DFT results

According to HSE06 (partly with r2SCAN force constants) + T-matrix and Boltzmann transport, a substitutional phosphorus impurity at the carbon site (PC) in 4H-carborundum (4H phase, carbon k position, q = +1, 1×10²⁶ defects/m³, no scattering by free electrons or holes) (remark: the same calculation in r2SCAN missed its lab check on dopants that give free carriers; the defect's scattering is probably a little low) has an average inverse phonon lifetime due to defects at 2 THz of 0.060 ns⁻¹, an average inverse phonon lifetime due to defects at 3 THz of 0.35 ns⁻¹, an average inverse phonon lifetime due to defects at 4 THz of 1.4 ns⁻¹, an average inverse phonon lifetime due to defects at 6 THz of 25 ns⁻¹, an average inverse phonon lifetime due to defects at 8 THz of 140 ns⁻¹ and an average inverse phonon lifetime due to defects at 12 THz of 70 ns⁻¹. According to optB88-vdW//r2SCAN+rVV10, the reaction N-H* + LaCp3 → N-La(C5H5)2* + CpH (LaCp3 = tris(cyclopentadienyl)lanthanum) on amorphous Si3N4, surface groups: 4.3 NH2/nm² + 4.3 NH/nm² (cell footprint 1.16 nm²) (remark: r2SCAN+rVV10 missed its lab check on barriers; crowded by its periodic images; its edge-sharing tetrahedra may be unusually reactive; one patch of a glass that a learned potential made; the slab has a lower form) has an energy barrier with respect to the adsorbed state of 0.97 eV and an ETS relative to the separated reactants of -0.77 eV. At the B2GP-PLYP-D3(BJ)//ωB97X-D3(BJ) level, gaseous Rh(C2H4)2 (name: bis(ethylene)rhodium) (remark: not checked against measurements) shows a first vertical ionization energy of 7.23 eV, an EA_vert of 1.38 eV, an adiabatic electron affinity (EA_a) of 1.31 eV and a negative-ion vertical detachment energy of 1.50 eV. According to ωB97M-V//ωB97X-D3(BJ), gaseous CF3CF2CFI (remark: not checked against measurements) has an adiabatic electron affinity (EA_a) of 2.36 eV.